Relaxed structures from a DFT study of these cases:
- C on O's site with added H near the interface of amorphous HfO2 on amorphous InGaZnO4
- C on O's site near the interface of amorphous HfO2 on amorphous InGaZnO4

They can include metastable forms and reference structures, such as a clean host or a free molecule. Learned potentials proposed many of the starting structures, and made any amorphous part.

A periodic cell (CGa20HHf40In20O159Zn20, net moment 1 μB), relaxed in r2SCAN:
261
Lattice="11 0 0 0 11 0 0 0 26.3517" pbc="T T T"
O 7.927 1.089 0.064
O 6.038 8.461 0.151
In 1.702 9.37 0.278
O 4.364 5.751 0.426
O 5.158 0.151 0.467
Ga 0.846 4.375 0.724
O 3.419 8.317 0.684
O 10.348 5.625 0.838
In 9.583 2.164 0.937
Zn 5.189 2.07 1.028
O 0.185 7.985 1.181
O 7.713 9.828 1.508
Zn 6.931 7.544 1.648
O 7.177 5.504 1.673
In 4.832 9.629 1.829
O 0.741 10.335 1.923
Zn 7.29 0.66 2.033
In 1.902 1.101 1.958
O 0.696 2.85 1.967
O 1.811 5.42 1.991
In 9.712 9.516 1.951
Ga 8.997 5.582 2.205
In 3.629 6.63 2.191
O 3.656 2.228 2.278
O 6.65 2.521 2.261
O 8.733 7.497 2.381
O 9.232 3.742 2.585
Ga 0.666 6.828 2.571
O 9.188 0.985 2.824
O 5.298 7.799 2.833
Zn 2.947 3.865 2.946
Zn 6.175 4.259 2.853
O 3.236 10.561 2.871
O 2.009 7.892 3.19
O 5.92 10.94 3.271
O 4.532 4.955 3.442
Ga 1.693 9.706 3.621
O 10.423 5.974 3.657
Zn 4.293 1.017 3.834
Zn 8.171 2.528 3.768
In 0.032 3.853 3.795
O 10.215 9.316 4.031
O 1.192 0.666 4.155
O 1.891 4.07 4.564
O 7.578 5.954 4.586
In 8.988 7.619 4.596
In 10.132 0.372 4.748
In 5.647 7.034 4.78
Ga 6.7 10.329 4.821
O 6.841 3.192 4.997
O 7.099 8.585 5.029
O 3.566 6.615 5.057
O 10.062 2.656 5.203
O 3.746 2.197 5.445
O 2.243 9.535 5.413
O 8.094 0.352 5.559
In 3.595 4.542 5.672
O 5.263 0.039 5.761
Ga 7.236 4.723 5.914
Zn 5.579 2.047 6.029
In 2.077 0.66 6.106
Ga 2.898 7.949 6.064
O 5.57 5.398 6.399
O 9.738 7.563 6.579
O 0.039 10.788 6.611
O 4.652 8.301 6.777
Ga 10.56 3.101 6.93
Zn 0.22 8.853 6.902
O 1.654 7.501 7.303
Ga 4.823 10.061 7.252
Ga 7.9 0.702 7.384
O 0.021 4.812 7.431
O 8.337 4.782 7.395
O 1.04 2.029 7.489
Ga 9.662 6.095 7.644
O 6.619 2.075 7.66
O 3.14 4.513 7.758
Zn 5.503 6.83 7.76
O 3.183 10.757 7.771
O 9.317 2.109 7.913
Zn 1.656 5.767 8.119
O 6.311 10.454 8.241
O 8.865 10.601 8.494
Zn 2.256 2.958 8.6
O 7.226 7.15 8.644
In 10.744 0.581 8.705
In 7.84 3.341 8.948
O 0.58 9.46 8.873
Zn 5.586 1.218 9.202
In 7.71 9.058 9.162
Ga 2.383 9.946 9.248
O 4.101 2.589 9.307
O 4.552 6.296 9.37
O 10.195 6.675 9.403
Ga 4.432 4.418 9.517
O 3.686 8.824 9.892
O 6.289 4.427 10.034
O 2.019 5.821 10.074
O 1.77 0.361 10.214
Ga 10.908 8.301 10.152
O 7.107 1.794 10.361
O 1.498 2.955 10.439
O 4.684 0.344 10.635
O 8.995 3.906 10.604
In 6.412 6.596 10.566
Ga 3.174 7.16 10.567
O 10.066 1.138 10.718
O 9.293 9.021 10.743
Ga 9.637 5.609 10.829
O 6.488 8.821 10.903
In 3.191 1.764 11.128
O 1.442 8.163 11.198
Ga 4.861 9.657 11.165
In 8.251 0.418 11.39
O 3.713 4.215 11.426
Ga 1.762 4.493 11.376
Zn 0.53 0.241 11.643
Zn 6.888 3.225 11.739
O 8.219 6.405 11.659
O 0.017 5.018 11.9
O 4.624 6.851 11.911
In 9.983 2.962 12.269
Ga 4.496 5.21 12.745
In 8.782 8.457 12.749
O 10.996 9.796 12.776
O 8.129 2.045 12.913
O 4.334 9.411 12.884
O 6.155 4.407 13.081
Ga 1.067 8.282 13.059
C 3.483 1.115 13.228
O 0.304 1.565 13.18
O 7.99 10.428 13.171
H 4.577 1.162 13.27
O 1.712 3.972 13.341
O 10.478 7.282 13.356
O 2.041 6.684 13.476
Zn 5.607 8.175 13.539
Zn 7.786 5.669 13.569
O 7.31 7.542 13.837
O 9.514 4.442 13.898
Hf 0.318 5.53 14.048
Hf 1.895 2.265 14.314
Zn 3.338 10.333 14.296
Zn 10.751 10.879 14.251
O 4.213 5.445 14.557
Hf 7.768 0.925 14.739
O 1.914 8.883 14.76
O 6.031 2.234 15.137
Hf 2.997 7.059 15.267
O 4.744 8.06 15.317
Hf 5.558 4.163 15.37
O 9.372 0.007 15.524
O 7.274 5.127 15.485
O 1.075 0.31 15.665
O 3.403 2.763 15.737
O 8.877 2.409 15.763
O 0.673 2.837 15.766
O 10.277 5.983 15.796
O 1.738 5.476 15.85
O 6.469 10.831 15.864
Hf 9.067 4.384 16.103
O 3.929 10.54 16.16
Hf 4.829 1.256 16.536
Hf 10.457 1.379 16.751
Hf 5.703 9.12 16.76
Hf 1.192 9.609 16.824
O 7.4 8.075 16.983
O 2.281 7.763 17.11
O 10.694 8.18 17.155
Hf 1.97 3.428 17.337
O 5.423 4.359 17.333
Hf 0.556 6.323 17.389
O 10.836 4.202 17.538
O 8.251 4.725 17.901
O 4.973 7.444 17.929
O 10.545 10.6 17.868
O 5.978 1.52 18.109
O 3.542 2.314 18.243
Hf 6.664 6.183 18.161
Hf 8.962 8.762 18.155
O 1.1 1.884 18.284
O 2.309 10.219 18.302
O 9.371 1.961 18.36
O 2.083 5.145 18.526
O 5.145 9.932 18.62
O 7.974 10.426 18.655
Hf 3.533 8.51 19.056
Hf 5.256 3.271 19.186
O 8.072 7.217 19.227
Hf 9.8 3.816 19.27
O 10.575 6.076 19.258
Hf 2.582 0.848 19.622
Hf 9.622 0.423 19.676
O 5.781 5.37 19.717
O 1.659 7.793 19.715
Hf 6.312 0.247 19.818
O 9.964 8.889 19.987
O 6.858 2.595 20.223
O 4.571 1.299 20.368
Hf 1.367 5.773 20.355
O 8.601 4.818 20.485
O 0.515 0.2 20.552
O 0.438 4.007 20.638
O 2.989 9.982 20.617
O 4.25 7.642 20.706
O 9.683 2.24 20.787
O 4.154 3.853 20.79
Hf 9.248 6.712 20.889
O 8.094 0.209 21.004
Hf 0.766 9.153 21.048
O 2.266 2.007 21.307
O 5.989 9.924 21.497
Hf 4.657 5.745 21.608
O 0.145 6.996 21.732
Hf 7.591 3.599 21.795
Hf 0.384 2.253 21.871
O 7.941 7.833 21.901
O 2.53 5.931 21.969
Hf 4.125 2.355 22.316
O 6.491 5.232 22.29
Hf 4.166 9.255 22.282
Hf 7.894 9.787 22.44
O 2.063 8.701 22.594
O 10.106 9.569 22.563
O 4.038 0.264 22.846
O 8.917 5.552 22.825
O 6.16 2.472 22.894
O 5.07 7.41 23.111
O 4.133 4.311 23.212
O 8.738 2.86 23.304
O 0.619 0.831 23.448
Hf 1.533 6.966 23.44
O 0.421 3.421 23.505
Hf 7.244 6.726 23.57
O 8.524 0.089 24.04
O 7.214 8.764 24.138
O 3.244 2.146 24.293
Hf 9.68 4.438 24.367
Hf 10.418 10.421 24.384
O 3.956 9.306 24.513
O 6.133 0.33 24.582
Hf 7.299 2.03 24.602
O 0.097 6.037 24.575
O 2.955 6.371 24.695
Hf 4.129 0.279 24.889
O 5.891 5.874 24.901
O 0.643 8.644 24.911
Hf 1.198 2.083 25.004
Hf 3.977 4.38 25.179
O 8.52 6.394 25.208
Hf 4.583 7.458 25.324
O 8.194 3.67 25.597
O 5.534 3.094 25.736
Hf 7.31 10.039 25.794
O 10.807 0.802 25.93
O 10.728 3.348 25.917
Hf 10.178 7.295 25.861
O 9.316 9.239 25.871
O 2.24 3.722 26.021
O 2.383 0.426 26.146
Zn 6.799 4.832 26.27

A periodic cell (CGa20HHf40In20O159Zn20, charge +1, net moment 2 μB), relaxed in r2SCAN:
261
Lattice="11 0 0 0 11 0 0 0 26.3517" pbc="T T T"
O 7.875 1.054 0.067
O 6.043 8.409 0.136
In 1.72 9.331 0.244
O 4.368 5.713 0.434
O 5.178 0.1 0.466
Ga 0.87 4.349 0.722
O 3.431 8.276 0.67
In 9.531 2.175 0.893
O 10.373 5.604 0.86
Zn 5.228 2.035 1.009
O 0.206 7.965 1.14
O 7.632 9.797 1.549
Zn 6.947 7.498 1.629
O 7.164 5.439 1.701
In 4.847 9.577 1.827
In 1.883 1.065 1.902
In 9.691 9.547 1.881
O 0.739 10.306 1.865
O 0.735 2.848 1.974
O 1.826 5.367 2.022
Zn 7.269 0.615 2.091
O 3.652 2.187 2.214
Ga 8.994 5.526 2.2
In 3.635 6.598 2.198
O 8.761 7.456 2.325
O 6.617 2.44 2.357
Ga 0.658 6.797 2.513
O 9.225 3.69 2.613
O 9.245 0.903 2.679
O 5.323 7.755 2.825
O 3.212 10.488 2.813
Zn 2.968 3.8 2.95
Zn 6.188 4.216 2.93
O 2.007 7.844 3.152
O 5.843 10.874 3.411
O 4.516 4.908 3.511
O 10.447 5.946 3.647
Ga 1.657 9.647 3.57
Zn 4.239 0.976 3.724
Zn 8.183 2.469 3.843
In 0.094 3.86 3.77
O 10.288 9.284 3.95
O 1.224 0.638 4.098
In 9.069 7.591 4.539
In 10.198 0.367 4.604
O 1.97 3.967 4.627
O 7.6 5.969 4.588
In 5.722 7.117 4.79
Ga 6.812 10.345 4.855
O 6.803 3.226 5.046
O 3.613 6.745 5.043
O 7.225 8.609 5.009
O 10.136 2.668 5.163
O 8.181 0.601 5.26
O 3.759 1.781 5.425
O 2.137 9.488 5.411
In 3.595 4.734 5.662
Ga 7.234 4.767 5.934
In 2.04 0.615 6.088
Zn 5.491 2.102 6.076
Ga 2.959 8.022 6.131
O 5.947 0.048 6.343
O 5.575 5.488 6.401
O 9.86 7.529 6.506
O 10.975 10.76 6.525
O 4.724 8.402 6.767
Zn 0.304 8.835 6.811
Ga 10.63 3.099 6.889
Ga 7.816 0.923 7.089
O 0.072 4.8 7.441
O 8.34 4.864 7.412
O 1.761 7.534 7.415
O 1.018 1.967 7.518
Ga 4.848 10.091 7.479
Ga 9.731 6.104 7.613
O 6.564 2.194 7.707
O 3.153 4.455 7.743
O 9.258 2.156 7.767
Zn 5.499 6.888 7.785
O 3.128 10.724 7.76
Zn 1.701 5.755 8.167
O 8.533 10.609 8.158
In 10.475 0.483 8.504
Zn 2.249 2.88 8.636
O 7.185 7.24 8.682
In 7.882 3.402 8.946
O 0.532 9.563 8.869
O 5.785 10.336 9.021
In 7.591 9.153 9.248
O 4.107 2.569 9.332
Ga 2.341 9.937 9.264
Zn 5.644 1.304 9.361
O 4.547 6.296 9.37
O 10.232 6.702 9.372
Ga 4.418 4.421 9.516
O 3.682 8.835 9.898
O 6.282 4.436 10.064
O 2.118 5.726 10.113
Ga 10.867 8.352 10.118
O 7.241 1.877 10.341
O 2.11 0.201 10.527
O 10.076 0.994 10.516
O 1.542 2.875 10.515
O 9.106 3.926 10.561
In 6.413 6.594 10.583
Ga 3.169 7.178 10.595
O 9.243 9.076 10.676
Ga 9.685 5.647 10.811
Ga 4.912 9.81 11.02
O 1.393 8.109 11.145
O 6.486 8.769 11.094
O 5.025 0.639 11.177
In 3.285 1.8 11.22
In 8.293 0.48 11.424
Ga 1.767 4.443 11.436
O 3.738 4.109 11.515
Zn 0.545 0.307 11.558
O 8.252 6.413 11.648
Zn 6.841 3.228 11.746
O 0.04 5.061 11.92
O 4.605 6.801 11.924
In 9.946 3.078 12.347
In 8.732 8.464 12.702
O 4.207 9.38 12.714
O 10.99 9.821 12.697
Ga 4.504 5.184 12.785
O 8.114 2.086 12.927
Ga 1.046 8.306 13.018
O 0.199 1.578 13.118
O 6.186 4.428 13.112
O 8.024 10.464 13.175
C 3.529 1.099 13.408
O 1.657 3.934 13.383
O 10.457 7.319 13.36
Zn 5.569 8.192 13.357
H 4.607 1.229 13.527
O 2.042 6.699 13.458
Zn 7.802 5.721 13.597
O 7.26 7.572 13.82
O 9.502 4.5 13.928
Hf 0.327 5.584 14.073
Zn 10.587 10.854 14.175
Zn 3.473 10.154 14.27
Hf 1.757 2.21 14.378
O 4.244 5.479 14.598
Hf 7.688 0.952 14.743
O 1.882 8.877 14.732
O 5.956 2.271 15.155
Hf 3.01 7.088 15.249
O 4.697 8.233 15.212
Hf 5.627 4.22 15.393
O 9.273 0.005 15.528
O 7.322 5.185 15.535
O 0.964 0.362 15.56
O 8.791 2.421 15.763
O 3.253 2.738 15.765
O 0.53 2.895 15.767
O 1.733 5.533 15.844
O 10.285 6.018 15.826
O 6.306 10.842 15.787
Hf 9.119 4.388 16.134
O 3.643 10.67 16.104
Hf 4.727 1.283 16.534
Hf 10.379 1.363 16.731
Hf 5.783 9.069 16.733
Hf 1.252 9.676 16.759
O 7.463 8.08 16.94
O 2.345 7.816 17.096
O 10.762 8.232 17.132
O 5.426 4.344 17.342
Hf 1.918 3.438 17.351
Hf 0.588 6.375 17.41
O 10.85 4.25 17.578
O 10.543 10.614 17.837
O 8.267 4.709 17.919
O 5.014 7.419 17.851
O 5.932 1.509 18.082
Hf 9.014 8.78 18.137
Hf 6.701 6.161 18.178
O 1.073 1.874 18.257
O 3.513 2.332 18.256
O 2.306 10.231 18.303
O 9.356 1.972 18.362
O 2.097 5.17 18.527
O 5.138 9.924 18.532
O 7.976 10.425 18.613
Hf 3.539 8.503 19.011
Hf 5.245 3.257 19.179
O 8.094 7.231 19.211
Hf 9.8 3.815 19.285
O 10.575 6.107 19.268
Hf 2.569 0.847 19.623
Hf 9.629 0.416 19.674
O 5.801 5.356 19.717
O 1.659 7.791 19.683
Hf 6.31 0.245 19.786
O 9.977 8.943 19.967
O 6.852 2.561 20.203
O 4.561 1.278 20.354
Hf 1.371 5.78 20.357
O 0.527 0.208 20.544
O 8.602 4.814 20.505
O 0.442 4.008 20.631
O 2.99 9.961 20.594
O 4.254 7.623 20.659
O 9.68 2.232 20.794
O 4.162 3.843 20.789
Hf 9.247 6.709 20.899
O 8.086 0.197 20.975
Hf 0.785 9.152 21.03
O 2.266 2.011 21.305
O 5.98 9.916 21.46
Hf 4.66 5.738 21.605
O 0.149 7.015 21.725
Hf 7.568 3.571 21.781
Hf 0.385 2.25 21.868
O 7.924 7.831 21.886
O 2.532 5.935 21.97
Hf 4.122 2.341 22.31
O 6.497 5.214 22.29
Hf 4.167 9.236 22.257
Hf 7.888 9.783 22.428
O 2.068 8.695 22.584
O 10.084 9.576 22.551
O 4.021 0.238 22.832
O 8.934 5.587 22.84
O 6.152 2.442 22.882
O 5.074 7.391 23.091
O 4.133 4.298 23.206
O 8.707 2.882 23.311
O 0.611 0.822 23.434
Hf 1.525 6.966 23.444
O 0.407 3.415 23.501
Hf 7.246 6.717 23.567
O 8.511 0.095 24.033
O 7.232 8.754 24.136
O 3.249 2.13 24.281
Hf 9.676 4.43 24.374
Hf 10.401 10.424 24.376
O 3.954 9.277 24.504
O 6.116 0.306 24.564
Hf 7.287 2.006 24.603
O 0.088 6.033 24.582
O 2.947 6.351 24.695
Hf 4.118 0.252 24.868
O 5.888 5.846 24.894
O 0.613 8.636 24.888
Hf 1.194 2.074 24.991
Hf 3.988 4.355 25.173
O 8.502 6.347 25.24
Hf 4.577 7.431 25.318
O 5.552 3.065 25.727
O 8.223 3.616 25.651
Hf 7.268 10.029 25.804
O 10.79 0.811 25.909
O 10.743 3.346 25.915
Hf 10.16 7.282 25.866
O 9.299 9.248 25.914
O 2.252 3.699 26.009
O 2.374 0.4 26.113
Zn 6.817 4.823 26.265

A periodic cell (CGa20HHf40In20O159Zn20, charge +4, net moment 1 μB), relaxed in r2SCAN:
261
Lattice="11 0 0 0 11 0 0 0 26.3517" pbc="T T T"
O 7.903 1.142 0.074
O 6.102 8.465 0.169
In 1.843 9.372 0.312
O 5.276 0.124 0.431
O 4.537 5.718 0.428
Ga 0.949 4.519 0.754
O 10.415 5.69 0.819
O 3.502 8.246 0.802
In 9.495 2.312 0.898
Zn 5.32 2.073 1.009
O 0.343 8.026 1.224
O 7.693 9.881 1.563
In 1.915 1.197 1.727
O 7.244 5.52 1.75
Zn 7.039 7.588 1.652
In 4.937 9.623 1.836
In 9.752 9.62 1.917
O 0.772 10.422 1.879
O 1.93 5.63 2.044
O 3.707 2.251 2.13
O 0.961 3.078 2.062
Zn 7.351 0.669 2.159
Ga 9.092 5.638 2.189
In 3.902 6.493 2.254
O 8.834 7.545 2.349
O 6.701 2.477 2.38
O 9.315 3.803 2.608
O 3.26 10.655 2.607
O 9.289 1.044 2.744
Ga 0.786 6.974 2.685
Zn 2.875 3.788 2.917
O 5.458 7.826 2.884
Zn 6.33 4.25 2.965
O 4.566 4.736 3.424
O 5.876 10.925 3.427
Ga 1.794 9.982 3.558
Zn 4.295 1.098 3.664
O 10.494 6.069 3.701
O 1.789 8.126 3.69
In 0.102 3.968 3.839
Zn 8.287 2.579 3.885
O 10.124 9.408 4.029
O 1.196 0.76 4.121
In 9.088 7.689 4.588
In 10.197 0.421 4.692
O 1.968 4.119 4.659
O 7.688 6.125 4.786
O 3.756 6.707 4.768
In 5.808 7.307 4.921
Ga 6.837 10.461 4.899
O 6.92 3.386 5.093
O 10.082 2.758 5.194
O 7.318 8.76 5.231
O 2.824 9.915 5.219
O 8.201 0.69 5.386
O 3.832 2.059 5.356
In 3.792 4.641 5.492
Ga 2.779 8.086 5.455
In 2.122 0.755 6.031
Zn 5.61 2.198 6.019
Ga 7.295 4.889 6.097
O 5.848 0.178 6.291
O 5.582 5.565 6.438
O 4.634 8.405 6.624
O 0.052 10.683 6.624
O 1.651 7.553 6.793
Ga 10.584 3.192 6.909
Zn 0.294 8.84 7.125
Ga 7.874 1.041 7.19
O 9.58 7.707 7.159
Ga 4.653 10.145 7.212
O 0.981 2.009 7.352
O 0.049 4.896 7.425
Zn 1.821 5.838 7.617
O 3.253 4.428 7.656
O 8.258 4.99 7.698
O 6.596 2.281 7.756
Zn 5.094 6.917 7.758
O 3.031 10.851 7.786
O 9.298 2.26 7.918
Ga 9.761 6.057 8.05
O 8.545 10.771 8.344
Zn 2.342 2.808 8.354
In 10.594 0.57 8.56
In 8.338 8.737 8.552
O 6.534 7.768 8.939
O 5.586 10.51 8.863
Zn 5.544 1.399 9.247
In 7.882 3.414 9.151
O 0.524 9.52 9.209
Ga 2.363 10.055 9.321
Ga 4.335 4.344 9.377
O 4.379 6.258 9.406
O 3.964 2.457 9.452
O 1.711 6.209 9.532
O 9.889 6.679 9.837
O 3.598 8.76 9.815
O 6.142 4.372 9.938
Ga 5.435 9.06 9.886
O 1.136 3.09 9.959
O 7.038 1.723 10.484
O 2.278 0.325 10.608
O 10.204 1.068 10.646
Ga 1.378 4.784 10.561
In 6.156 6.355 10.649
Ga 2.981 7.145 10.561
O 8.934 9.145 10.589
Ga 10.745 8.386 10.706
O 8.889 3.989 10.966
O 3.25 4.358 11.083
In 8.361 0.244 11.195
In 2.613 2.28 11.269
O 1.486 7.955 11.449
Ga 9.555 5.72 11.5
O 6.121 8.541 11.476
Zn 0.681 0.112 11.608
H 5.207 0.21 11.811
Zn 6.993 3.078 11.952
O 0.288 4.893 12.011
O 7.749 6.267 11.99
O 4.219 6.595 12.013
In 10.209 2.79 12.199
C 4.325 0.173 12.467
O 10.063 7.304 12.526
O 10.886 9.663 12.482
In 8.118 8.37 12.591
O 3.843 1.294 12.835
Ga 3.957 4.842 12.848
O 3.886 10.058 12.804
O 1.02 1.659 12.853
O 8.358 1.893 12.89
O 5.734 4.075 12.984
Zn 4.968 8.126 13.014
O 7.871 10.378 13.045
Ga 0.798 7.888 13.201
O 2.538 3.69 13.501
Zn 6.798 5.743 13.668
O 9.98 4.075 13.919
O 1.873 6.535 13.93
O 6.676 7.689 14.103
Zn 10.81 10.447 14.197
Hf 0.86 4.786 14.278
Hf 7.89 0.836 14.607
Hf 2.341 1.818 14.634
Zn 2.899 9.742 14.592
O 4.441 5.359 14.652
O 4.159 8.3 14.801
O 1.131 8.975 14.763
O 3.602 0.325 15.331
O 6.157 1.844 15.255
O 7.25 4.812 15.259
O 9.489 10.977 15.407
Hf 5.44 3.719 15.492
O 1.044 0.353 15.644
O 0.897 2.889 15.563
O 10.529 5.863 15.609
O 6.631 10.357 15.604
O 8.941 2.376 15.731
Hf 3.342 6.674 15.73
Hf 9.1 4.372 15.839
O 3.558 2.881 15.937
Hf 6.028 8.429 15.975
O 1.969 5.213 16.098
Hf 5.197 0.398 16.575
Hf 10.52 1.459 16.692
O 5.041 6.804 16.923
O 7.568 7.729 16.947
Hf 0.938 9.582 16.892
O 2.188 7.79 17.1
O 10.535 8.104 17.264
Hf 2.033 3.5 17.424
O 5.696 4.102 17.387
Hf 0.492 6.277 17.376
O 4.878 9.519 17.414
O 10.914 4.146 17.482
O 8.413 4.777 17.737
O 10.451 10.623 17.838
Hf 6.788 5.951 18.064
O 2.304 10.337 18.122
O 5.767 1.257 18.236
O 1.074 1.854 18.183
O 9.38 1.975 18.33
Hf 8.833 8.724 18.293
O 3.398 2.571 18.593
O 2.085 5.275 18.584
O 7.893 10.443 18.802
Hf 3.408 8.668 18.94
Hf 9.862 3.823 19.227
O 10.565 6.092 19.241
Hf 5.23 3.239 19.256
O 7.971 7.185 19.305
Hf 2.568 0.943 19.614
O 5.758 5.35 19.627
Hf 9.673 0.476 19.661
O 1.622 7.971 19.718
O 9.881 8.896 20.036
Hf 6.49 0.5 20.09
O 6.948 2.572 20.232
O 8.575 4.791 20.382
Hf 1.379 5.892 20.379
O 4.324 7.67 20.43
O 3.384 10.113 20.352
O 0.586 0.146 20.478
O 4.649 1.422 20.496
O 0.472 4.106 20.646
O 9.794 2.284 20.744
O 4.194 3.934 20.852
Hf 9.226 6.666 20.896
O 8.264 0.321 21.147
Hf 0.599 9.162 21.147
O 2.267 2.034 21.33
Hf 4.698 5.844 21.536
O 6.102 10.014 21.506
O 0.138 7.057 21.748
Hf 7.646 3.687 21.845
Hf 0.415 2.383 21.914
O 2.586 6.067 21.961
O 8.04 7.88 21.95
O 6.529 5.328 22.229
Hf 4.237 9.312 22.2
Hf 4.147 2.449 22.341
O 2.146 8.802 22.474
Hf 7.987 9.824 22.519
O 10.16 9.601 22.65
O 4.038 0.268 22.837
O 8.931 5.506 22.771
O 6.2 2.55 22.879
O 5.091 7.494 23.005
O 4.169 4.405 23.219
O 8.768 2.944 23.37
O 0.609 0.937 23.461
O 0.47 3.541 23.537
Hf 1.627 7.079 23.472
Hf 7.302 6.777 23.567
O 8.59 0.11 24.116
O 7.246 8.804 24.175
O 3.304 2.215 24.316
Hf 9.725 4.539 24.444
O 6.178 0.386 24.529
O 3.985 9.315 24.548
Hf 10.483 10.525 24.485
Hf 7.305 2.107 24.636
O 0.168 6.138 24.561
O 3.011 6.434 24.738
Hf 4.173 0.297 24.859
O 5.956 5.939 24.863
O 0.729 8.724 24.933
Hf 1.234 2.196 24.998
Hf 4.038 4.406 25.168
O 8.634 6.435 25.162
Hf 4.652 7.503 25.341
O 5.622 3.124 25.719
O 8.259 3.727 25.709
Hf 7.308 10.122 25.828
Hf 10.273 7.376 25.897
O 10.855 0.933 25.978
O 10.805 3.442 25.971
O 2.294 3.813 26.028
O 9.384 9.31 25.972
O 2.411 0.437 26.064
Zn 6.787 4.903 26.323
